According to PBEsol, SiO2: α-quartz with 1 C and 2 H added, in charge state +2, structure bafe29 has an E_rel (start = 0) of -3.71 eV.